DFT results

With r2SCAN ΔSCF on r2SCAN+rVV10 geometries, we obtain for an N atom (in C16H40N4Ta, which has no bond to the surface; bonded to 2 C and Ta; one of 2 alike) of reacted Ta(NtBu)(NEt2)3 (turned into C16H40N4Ta (with H from the slab, with no bond to the surface)) on β-Si3N4(0001) with 6.0 OH and 6.0 NH per nm² (coverage 0.67 per nm²) (remark: its lab check passed, but had no case like this; the surface is metastable, as it has a lower form; other products may be lower) a core-level N 1s binding energy (from the vacuum level of the adsorbate-free surface, calibrated to one measured line) of 403.95 eV, a core-level N 1s binding-energy shift (relative to the substrate's own line) of 1.12 eV, an initial-state part of the N 1s shift (relative to the substrate's own line) of 1.00 eV and a final-state (screening) part of the N 1s shift (relative to the substrate's own line) of 0.12 eV.
Calculations on a surface N atom (bonded to 5 Ta, and to Mo of the adsorbate; 0.6 Å below the adsorbate-free surface's top heavy atom) beside intact adsorbed MoCl5 on distorted cubic TaN(100) without adsorbates (θ = 0.65 nm⁻²) with RPBE ΔSCF on r2SCAN+rVV10 geometries (remark: its lab check passed, but had no case like this; the thin slab distorts; the surface is metastable, as it has a lower form; may be in another magnetic state; the slab is probably too thin, so it may be 0.4 eV off) yield a core-level N 1s binding energy (from the Fermi level, calibrated to one measured line) of 398.01 eV and a core-level N 1s binding-energy shift (relative to the substrate's own line) of -0.44 eV.
Calculations on an N atom (in C9H24HfN3; bonded to 2 C and Hf, and to Al of the surface; one of 2 alike) of the adsorbed product of the step O-H* + Hf(NEtMe)4 → O-Hf(NEtMe)3* + HNEtMe on chlorinated alpha-Al2O3 (0001) with 5.1 terminal Cl per nm² plus 5.1 bridging OH per nm² (θ = 0.73 nm⁻²) with r2SCAN ΔSCF on r2SCAN+rVV10 geometries (remark: its lab check passed, but had no case like this; the product may have lower forms) yield a core-level N 1s binding energy (from the vacuum level of the adsorbate-free surface, calibrated to one measured line) of 405.29 eV.
With HSE06 ΔSCF on r2SCAN+rVV10 geometries, we obtain for an N atom (in N2, which has no bond to the surface; bonded to N; one of 2 alike) of reacted N2O (split into N2 (with no bond to the surface) and O (on Si)) on Si0.5Ge0.5(100)-(2×1):Cl with one Cl per dimer atom (θ = 0.82 nm⁻²) (remark: one random arrangement of the alloy; other products may be lower; less sure, as electrons probably drifted into a level that the hole pulls down; a charge-transfer final state, so the main line may lie higher) a core-level N 1s binding energy (from the vacuum level of the adsorbate-free surface, calibrated to one measured line) of 407.27 eV.
Calculations on an N atom (bonded to O and Co) of intact adsorbed Co(CO)3(NO) on hydroxylated (-111) surface of monoclinic HfO2 with 2.3 terminal and 2.3 bridging OH groups per nm² (θ = 0.76 nm⁻²) with r2SCAN ΔSCF on r2SCAN+rVV10 geometries (remark: its lab check passed, but had no case like this; a bond of the surface opens) yield a core-level N 1s binding energy (from the vacuum level of the adsorbate-free surface, calibrated to one measured line) of 405.60 eV.
Calculations on an N atom (in C6H19AlN3; bonded to H, 2 C and Al) of reacted Al(NMe2)3 (turned into C6H19AlN3 (with H from the slab, on O)) on Si(100)-(2×1), with one OH and one H on each dimer, and every OH on the same side of the row (coverage 0.85 per nm²) with PBEsol ΔSCF on r2SCAN+rVV10 geometries (remark: its lab check passed, but had no case like this; the surface is metastable, as it has a lower form; other products may be lower) yield a core-level N 1s binding energy (from the vacuum level of the adsorbate-free surface, calibrated to one measured line) of 405.84 eV.
Calculations on a surface N atom (bonded to H and 3 Ti, and to Hf of the adsorbate; donating an H bond to O; level with the adsorbate-free surface's top heavy atom; one of 3 alike) beside intact adsorbed Hf(OMe)4 on (111)-oriented TiN with one NH on every N site of the next growth layer (θ = 1.08 nm⁻²) with r2SCAN ΔSCF on r2SCAN+rVV10 geometries (remark: its lab check passed, but had no case like this; an idealized termination) yield a core-level N 1s binding energy (from the Fermi level, calibrated to one measured line) of 396.59 eV, a core-level N 1s binding-energy shift (relative to the substrate's own line) of -0.63 eV, an initial-state part of the N 1s shift (relative to the substrate's own line) of -1.09 eV and a final-state (screening) part of the N 1s shift (relative to the substrate's own line) of 0.46 eV.
Calculations on an N atom (bonded to H, and to 3 Mo of the surface) of intact adsorbed NH on pristine molybdenum (110) substrate (θ = 0.89 nm⁻²) with RPBE ΔSCF on r2SCAN+rVV10 geometries yield a core-level N 1s binding energy (from the Fermi level, calibrated to one measured line) of 397.33 eV.
Calculations on an N atom (in a molecule with no bond to the surface; bonded to 2 C and Zr; one of 4 alike) of intact adsorbed Zr(NEtMe)4 on α-cristobalite SiO2(101) with 2.4 OSiMe3 and 2.4 OH per nm² (coverage 0.61 per nm²) with HSE06 ΔSCF on r2SCAN+rVV10 geometries (remark: its lab check passed, but had no case like this; one of several forms of this termination) yield a core-level N 1s binding energy (from the vacuum level of the adsorbate-free surface, calibrated to one measured line) of 401.89 eV.
With HSE06 ΔSCF on r2SCAN+rVV10 geometries, we obtain for an N atom (bonded to 2 N) of intact adsorbed benzotriazole on adsorbate-free Ge(100) with buckled Ge-Ge dimers in a p(2×2) arrangement (θ = 0.78 nm⁻²) (remark: its lab check passed, but had no case like this; less sure, as electrons probably drifted into a level that the hole pulls down) a core-level N 1s binding energy (from the vacuum level of the adsorbate-free surface, calibrated to one measured line) of 405.39 eV.
Calculations on an added N atom (bonded to 4 Si at 1.76 to 1.96 Å; 2.3 Å into the 4H-SiC from the interface) at N on C's site with added H (charge +2; 0.5 Å into the 4H-SiC from the interface) in a stack of 4H-SiC(11-20)/SiO2 interface structure with PBEsol ΔSCF on HSE06 geometries (remark: atoms' shifts narrowly missed their lab check; one small model of the interface) yield a core-level N 1s binding energy (from the valence band maximum of 4H-SiC, calibrated to one measured line) of 399.15 eV.
With r2SCAN ΔSCF on r2SCAN+rVV10 geometries, we obtain for an N atom (bonded to 2 C and Hf, and to Zr of the surface; one of 2 alike) of intact adsorbed Hf(NEtMe)4 on hydroxylated monoclinic ZrO2(-111), with 4.5 bridging OH per nm² (coverage 0.75 per nm²) (remark: its lab check passed, but had no case like this; at best metastable, as a reacted form is lower; a bond of the surface opens) a core-level N 1s binding energy (from the vacuum level of the adsorbate-free surface, calibrated to one measured line) of 402.15 eV.
With r2SCAN ΔSCF on r2SCAN+rVV10 geometries, we obtain for an N atom (in C6H18HfN3; bonded to 2 C and Hf) of reacted HfCp(NMe2)3 (split into C6H18HfN3 (on Si and Ti) and C5H5 (on Ti)) on bare TiSi2 (001) substrate (C54 phase) (θ = 0.64 nm⁻²) (remark: its lab check passed, but had no case like this; the thin slab distorts; the surface is metastable, as it has a lower form; other products may be lower; the hole is probably overscreened in this small cell; a charge-transfer final state, so the main line may lie higher) a core-level N 1s binding energy (from the Fermi level, calibrated to one measured line) of 398.15 eV.
Calculations on a surface N atom (bonded to H and Ga, and to Hf of the adsorbate; level with the adsorbate-free surface's top heavy atom) beside the adsorbed product of the step N-H* + Hf(NMe2)4 → N-Hf(NMe2)3* + HNMe2 on GaN(10-10), with one NH2 on each top Ga and one H on each top N (coverage 1.01 per nm²) with HSE06 ΔSCF on r2SCAN+rVV10 geometries (remark: its lab check passed, but had no case like this; the product may have lower forms) yield a core-level N 1s binding energy (from the vacuum level of the adsorbate-free surface, calibrated to one measured line) of 400.44 eV and a core-level N 1s binding-energy shift (relative to the substrate's own line) of -0.75 eV.
Calculations on an N atom (bonded to 2 C and Zr; one of 2 alike) of intact adsorbed ZrCp(NMe2)3 on clean (110)-oriented GaAs surface (θ = 0.74 nm⁻²) with r2SCAN ΔSCF on r2SCAN+rVV10 geometries (remark: its lab check passed, but had no case like this) yield a core-level N 1s binding energy (from the vacuum level of the adsorbate-free surface, calibrated to one measured line) of 402.85 eV.
With PBEsol ΔSCF on r2SCAN+rVV10 geometries, we obtain for an N atom (in C9H17N2Zr; bonded to 2 C and Zr, and to Ga of the surface) of the adsorbed product of the step O-H* + ZrCp(NMe2)3 → O-Zr(C5H5)(NMe2)2* + HNMe2 on hydroxylated (010) face of beta-Ga2O3 bearing 5.8 terminal and 5.8 bridging OH groups per square nanometer (θ = 0.73 nm⁻²) (remark: its lab check passed, but had no case like this; the product may have lower forms) a core-level N 1s binding energy (from the vacuum level of the adsorbate-free surface, calibrated to one measured line) of 403.00 eV.
With PBEsol ΔSCF on r2SCAN+rVV10 geometries, we obtain for an N atom (in H3N2; bonded to H and N, and to 2 Pt of the surface) of the adsorbed product of the step N2H4 → NHNH2* + H* (N2H4 dissociates at a bond to H) on pristine platinum (111) substrate (θ = 0.94 nm⁻²) (remark: the program warned about the relaxation's electronic state; the product may have lower forms) a core-level N 1s binding energy (from the Fermi level, calibrated to one measured line) of 399.68 eV.
With PBEsol ΔSCF on r2SCAN+rVV10 geometries, we obtain for an N atom (in NH; bonded to H, and to 3 Cu of the surface) of the adsorbed product of the step NH2* → NH* + H* (earlier: NH2 is adsorbed alone) on pristine copper (111) substrate (θ = 1.14 nm⁻²) (remark: the product may have lower forms) a core-level N 1s binding energy (from the Fermi level, calibrated to one measured line) of 396.63 eV.
Calculations on an N atom (bonded to 2 C and W, and to Si of the surface; one of 2 alike) of intact adsorbed W(NtBu)2(NMe2)2 on pristine NiSi(010) in the Pnma setting with b as the smallest lattice parameter (θ = 0.44 nm⁻²) with r2SCAN ΔSCF on r2SCAN+rVV10 geometries (remark: its lab check passed, but had no case like this; the thin slab distorts; the surface is metastable, as it has a lower form; partly dissociated, with a bond stretched by over 18%) yield a core-level N 1s binding energy (from the Fermi level, calibrated to one measured line) of 399.17 eV.
With r2SCAN ΔSCF on r2SCAN+rVV10 geometries, we obtain for an N atom (bonded to 2 H and C, and to Ru of the surface) of intact adsorbed (3-aminopropyl)triethoxysilane on 0.25 ML O(hcp)/Ru(0001)-(2×2) (θ = 0.57 nm⁻²) (remark: its lab check passed, but had no case like this) a core-level N 1s binding energy (from the Fermi level, calibrated to one measured line) of 399.68 eV.
Calculations on an N atom (in C4H12InN2; bonded to 2 C and In, and to Zn of the surface) of the adsorbed product of the step O-H* + In(NMe2)3 → O-In(NMe2)2* + HNMe2 on hydroxylated w-ZnO(0001) with a bridging OH coverage of 5.6 nm⁻² (θ = 0.92 nm⁻²) with HSE06 ΔSCF on r2SCAN+rVV10 geometries (remark: its lab check passed, but had no case like this; the slab has an unscreened polarization field; the slab's own field lowers the top's lines by roughly 0.2 eV against the substrate's; the product may have lower forms) yield a core-level N 1s binding energy (from the vacuum level of the adsorbate-free surface, calibrated to one measured line) of 401.32 eV.